Calculated properties

r²SCAN gives Gd on Ti's site in rhombohedral BaTiO3 (R3m) a Bader charge on Gd for defect charge state q = +1 of 2.13 e and a Bader charge on Gd for defect charge state q = -1 of 2.12 e. r2SCAN+rVV10 predicts that Gd on Bi's site in BiSbTe3 (P2/m) (an ordered alloy) has a Bader charge on Gd for defect charge state q = 0 of 1.72 e. r²SCAN gives Gd on B's site in Al7BN8 (Cm) (an ordered alloy) (remark: may be far off, from a poor partition) a Bader charge on Gd for defect charge state q = 0 of 1.90 e.